Calculated properties

When a shorted FeCAP made of (001)-oriented Pca21 Hf0.5Zr0.5O2 and Mo(110) electrodes (8 cation planes thick, ordered alloy, bcc Mo strained to fit the film, abrupt single-domain model, polarization counted from cubic fluorite, with Ta in place of all the outermost cations and 1/2 O added for each outermost cation at its top interface, polarized away from the top interface) is calculated with PBEsol on r2SCAN+rVV10 geometries (remark: not checked against measurements), the out-of-plane electric field in the film (negative if it opposes the polarization) is -2.9 MV/cm.
When a tetragonal P4mm KNbO3(001) slab between two Ir-terminated IrAl(001) contacts held at the same potential (monodomain ferroelectric of 17 cation planes with NbO2 terminations, CsCl-type IrAl epitaxially strained to it, atomically sharp interfaces) is calculated with LDA on r2SCAN+rVV10 geometries (remark: not checked against measurements; the electrode is strained by up to 6.1%; sensitive to the k-mesh; carriers spilled into the film in r2SCAN+rVV10, so barriers and fields reflect a pinned band edge, not the interface), the out-of-plane electric field in the film (negative if it opposes the polarization) is -1.8 MV/cm.
We ran LDA on r2SCAN+rVV10 geometries on a P4mm BaTiO3(001) ferroelectric capacitor with SrO-terminated SrRuO3(001) top and bottom electrodes in short circuit (monodomain ferroelectric of 21 cation planes with TiO2 terminations, cubic-perovskite-type SrRuO3 epitaxially strained to it, atomically sharp interfaces) (remark: not checked against measurements; a band edge may be pinned at the Fermi level) and found that its out-of-plane electric field in the film (negative if it opposes the polarization) is -1.9 MV/cm.
We ran r2SCAN+rVV10 on WZ Al0.67Sc0.33N(0001) between B-terminated TiB2(0001) plates with no voltage across them (8-cation-layer monodomain film, minority cations ordered in zigzag chains, sharp interfaces, AlB2-structure TiB2 electrodes strained to the film lattice) (remark: not checked against measurements; the electrode is strained by up to 6.8%; an electrode reconstructed) and found that its out-of-plane electric field in the film (negative if it opposes the polarization) is 8.2 MV/cm.
When a shorted capacitor of polar (Pca21) Hf0.5Zr0.5O2 (111) between N-ended WN(0001) electrodes (6 cation planes thick, ordered alloy, NiAs-type WN strained to fit the film, abrupt single-domain model, polarization counted from cubic fluorite) is calculated with PBEsol on r2SCAN+rVV10 geometries (remark: not checked against measurements; an electrode reconstructed), the out-of-plane electric field in the film (negative if it opposes the polarization) is 3.7 MV/cm.
We ran r2SCAN+rVV10 on a shorted capacitor of wurtzite Al0.67Sc0.33N (0001) between Al(111) electrodes (8 cation planes thick, ordered alloy with zigzag chains of the rarer cation, fcc Al strained to fit the film, abrupt single-domain model, with 1/3 F added for each outermost cation at its top interface, polarized toward the top interface) (remark: not checked against measurements; an electrode reconstructed) and found that its out-of-plane electric field in the film (negative if it opposes the polarization) is -0.4 MV/cm.
When the Au(111)/wz-GaN(0001)/Au(111) heterostructure under short-circuit conditions (idealized single-domain stack with sharp interfaces, film of 8 cation planes, its in-plane lattice imposed on cubic close-packed Au) is calculated with RPBE on r2SCAN+rVV10 geometries (remark: not checked against measurements), the out-of-plane electric field in the film (negative if it opposes the polarization) is -4.2 MV/cm.
We ran LDA on r2SCAN+rVV10 geometries on a shorted capacitor of wurtzite Al0.75Sc0.25N (0001) between Cr(111) electrodes (8 cation planes thick, ordered alloy with zigzag chains of the rarer cation, bcc Cr strained to fit the film, abrupt single-domain model) (remark: not checked against measurements; the electrode is strained by up to 7.1%; an electrode reconstructed; sensitive to spin) and found that its out-of-plane electric field in the film (negative if it opposes the polarization) is 0.2 MV/cm.
When the Pt(111)/wz-Al0.67Sc0.33N(0001)/Pt(111) heterostructure under short-circuit conditions (8 cation planes thick, ordered alloy with zigzag chains of the rarer cation, fcc Pt strained to fit the film, abrupt single-domain model, with 1/3 N added for each outermost cation at its top interface, polarized toward the top interface) is calculated with PBEsol on r2SCAN+rVV10 geometries (remark: not checked against measurements), the out-of-plane electric field in the film (negative if it opposes the polarization) is 2.0 MV/cm.
We ran PBEsol on r2SCAN+rVV10 geometries on a shorted FeCAP made of (001)-oriented Pca21 HfO2 and Au(111) electrodes (MFM stack with abrupt interfaces, single-domain FE of 8 cation layers, FCC gold strained to the FE lattice, P counted from nonpolar cubic fluorite) (remark: not checked against measurements; an electrode reconstructed) and found that its out-of-plane electric field in the film (negative if it opposes the polarization) is 0.0 MV/cm.
We ran RPBE on r2SCAN+rVV10 geometries on a shorted capacitor of wurtzite GaN (0001) between Hf(0001) electrodes (8 cation planes thick, hcp Hf strained to fit the film, single domain) (remark: not checked against measurements; an interface reacted) and found that its out-of-plane electric field in the film (negative if it opposes the polarization) is 6.5 MV/cm.
When a P4mm PbTiO3(001) ferroelectric capacitor with SrO-terminated SrRuO3(001) top and bottom electrodes in short circuit (17-cation-layer film, TiO2 termination, biaxial epitaxial strain of -2%, SrRuO3 (cubic perovskite) strained to the film lattice, abrupt monodomain model) is calculated with LDA on r2SCAN+rVV10 geometries (remark: not checked against measurements; sensitive to spin; carriers spilled into the film in r2SCAN+rVV10, so barriers and fields reflect a pinned band edge, not the interface), the out-of-plane electric field in the film (negative if it opposes the polarization) is -5.6 MV/cm.
When WZ GaN(0001) between Ti-terminated TiB2(0001) plates with no voltage across them (8 cation layers, AlB2-type TiB2 pseudomorphic to the film, single ferroelectric domain, abrupt junctions) is calculated with RPBE on r2SCAN+rVV10 geometries (remark: not checked against measurements; the electrode is strained by up to 5.2%; carriers spilled into the film in r2SCAN+rVV10, so barriers and fields reflect a pinned band edge, not the interface), the out-of-plane electric field in the film (negative if it opposes the polarization) is 5.0 MV/cm.
We ran TASK on r2SCAN+rVV10 geometries on a short-circuited capacitor of (100)-oriented tetragonal HfO2 (space group P42/nmc) with (110)-oriented molybdenum electrodes (8 cation planes thick, clamped to the polar phase's lattice, pseudocubic indices, fourfold axis in the plane along the polar phase's long axis, bcc Mo strained to fit the film, abrupt single-domain model) (remark: not checked against measurements) and found that its out-of-plane electric field in the film (magnitude) is 0.1 MV/cm.
We ran TASK on r2SCAN+rVV10 geometries on a shorted FeCAP made of (001)-oriented Pca21 Hf0.5Zr0.5O2 and W(110) electrodes (8 cation planes thick, ordered alloy, bcc W strained to fit the film, abrupt single-domain model, polarization counted from cubic fluorite, with 1 O added for each outermost cation at its top interface, polarized toward the top interface) (remark: not checked against measurements) and found that its out-of-plane electric field in the film (negative if it opposes the polarization) is -0.3 MV/cm.
When a shorted capacitor of tetragonal (P4mm) KNbO3 (001) between SrO-ended SrMoO3(001) electrodes (17 cation planes thick, ending in NbO2, cubic perovskite SrMoO3 strained to fit the film, abrupt single-domain model) is calculated with RPBE on r2SCAN+rVV10 geometries (remark: not checked against measurements; sensitive to the k-mesh; carriers spilled into the film in r2SCAN+rVV10, so barriers and fields reflect a pinned band edge, not the interface; rough, as the potential in the film isn't linear), the out-of-plane electric field in the film (negative if it opposes the polarization) is 0.0 MV/cm.